First-principles data

## LaCoZn (P-6m2), on the lattice of LaIrZn
r2SCAN results
remark: doubtful: the cells may be in different spin or electronic states, so their differences needn't come from the stated change; without LO-TO splitting
highest zone-center phonon: 175 cm⁻¹

## Hg2 O3 Zn1 (Cc, #9)
TM results
theoretical band gap: 0.37 eV

## Ga3Al2As4Sb (R3m)
PET-OMAD-S (machine-learned potential) results
lowest optical phonon at the zone centre (negative if imaginary): 37.10 cm⁻¹

## CsRb3Te2 (P-4m2)
PBEsol results
elastic constant C13: 8.41 GPa
elastic constant C33: 20.16 GPa
elastic constant C44: 4.66 GPa
Poisson's ratio (Hill average): 0.317
longitudinal speed of sound in a polycrystal: 2.364 km/s
transverse speed of sound in a polycrystal: 1.224 km/s

## Cd4 Hg1 Se2 Te3 (R3m, #160)
Stillinger-Weber (force field) results
remark: without LO-TO splitting
highest zone-center phonon: 239 cm⁻¹

## Hg4 Se2 Te5 Zn3 (R3m, #160), biaxially strained by +1.6% in the (112̄0) plane
Stillinger-Weber (force field) results
remark: without LO-TO splitting
highest zone-center phonon: 290 cm⁻¹

## Ta2CrIr (P4/mmm), at 4 GPa
PBEsol results
lowest optical phonon at the zone centre (negative if imaginary): 111.7 cm⁻¹

## Al4 Ge2 Y3 (P6̄2m, #189)
HSE06 results
density of states within about 0.2 eV of the Fermi level: 0.354 states/eV per atom

## Bi1 S1 Sb3 Te5 (Pm, #6), uniaxial [001] strain of +1.2%
rVV10 results
remark: doubtful: the gap is so narrow that the bands may be crossed or inverted
theoretical smallest direct gap: 0.099 eV

## C3 Ta1 V1 W1 (R3, #146)
PET-OMAD-S (machine-learned potential) results
formation energy: -0.26 eV per atom

## B2 AuMg (Pm3̄m, #221), biaxially strained by +0.75% in the (001) plane
HSE12+SOC results
remark: doubtful: the k-mesh, or the interpolation on it, may be too coarse
energy relative to the unstrained cell: 0.385 meV/atom
mean in-plane stress, positive in tension: 0.804 GPa

## Nb2Mo3N5 (P-6m2)
PBEsol results
phonon-limited resistivity at 300 K: 47.5 μΩ cm

## Hf1 Ni1 Ru1 Zn1 (Pmmm, #47)
LDA results
volume: 13.6 Å³ per atom

## Hf1 N3 Sc2 (I4/mmm, #139)
vdW-DF-C09 results
density of states within about 0.2 eV of the Fermi level: 0.175 states/eV per atom

## Mo (Im3̄m, #229), uniaxial [001] strain of +1.5%
HSE12s results
theoretical band gap: 0.00 eV
experimental value: unstrained Mo (Im-3m): band gap 0 eV (a metal, no gap)

## Au3 Ni1 (P6₃/mmc, #194)
r2SCAN+rVV10 results
formation energy: 0.11 eV per atom

## Al6 As1 P3 Sb2 (P1, #1)
mBJ results
theoretical band gap: 1.43 eV

## Fe4 Mg1 Y1 (F4̄3m, #216)
PBEsol results
remark: without LO-TO splitting
highest zone-center phonon: 273 cm⁻¹

## C1 O1 V2 (R3m, #160)
OFR2 results
volume: 9.0 Å³ per atom

## Y2AlInI8 (P-1)
evGW@r2SCAN results
theoretical band gap: 2.53 eV

## Cd1 F6 He2 Hf1 (Fm3̄m, #225), in the CdHe₂TiF₆ lattice
PBEsol results
remark: without LO-TO splitting
highest zone-center phonon: 741 cm⁻¹

## B2 Ba1 Ca1 O6 Sr1 (Cm, #8)
PBEsol results
transverse speed of sound in a polycrystal: 2.962 km/s
elastic Debye temperature: 419.9 K

## ordered TiCd₀.₇₅Hg₀.₂₅ (I4/mmm, #139)
MACE-MPA-0 (machine-learned potential) results
remark: without LO-TO splitting
highest zone-center phonon: 215 cm⁻¹

## Ga1 Li1 S2 (I4̄2d, #122)
B3LYP results
elastic constant C44: 37.88 GPa
highest zone-centre vibration of the computed cell: 361.1 cm⁻¹
Poisson's ratio (Hill average): 0.260
longitudinal speed of sound in a polycrystal: 5.292 km/s
transverse speed of sound in a polycrystal: 3.013 km/s
elastic Debye temperature: 363.1 K

## Be1 Hg1 S2 (R3m, #160)
PBEsol results
volume: 19.3 Å³ per atom

## As1 B1 In3 Sb3 (R3m, #160)
MACE-MPA-0 (machine-learned potential) results
shear modulus (Hill average): 17.10 GPa
Young's modulus (Hill average): 45.93 GPa
elastic constant C11: 70.82 GPa
elastic constant C12: 34.01 GPa
elastic constant C13: 34.86 GPa
elastic constant C33: 94.30 GPa

## Ag1 Au5 Cd2 (I4/mmm, #139)
HSE06 results
theoretical band gap: 0.00 eV

## Na4CsI5 (Immm)
PBEsol results
mean electronic relative permittivity: 3.325
long-wavelength refractive index (mean over directions): 1.823

## La2YFe3Si6 (C2/m)
r2SCAN+rVV10 results
formation energy: -0.52 eV per atom

## B2 O4 Pt1 (C2/c, #15)
PBEsol results
formation energy: -1.58 eV per atom

## Ag1 Pt1 (P4/nmm, #129)
r2SCAN results
density of states within about 0.2 eV of the Fermi level: 0.786 states/eV per atom
mean Fermi velocity: 4.437 10⁵ m/s
shear modulus (Hill average): 53.63 GPa
Young's modulus (Hill average): 145.5 GPa
elastic constant C11: 287.2 GPa
elastic constant C12: 94.14 GPa

## EuPtAgGe2 (I-4m2)
r2SCAN results
remark: not the ground state
magnetic moment: 1.38 μB per atom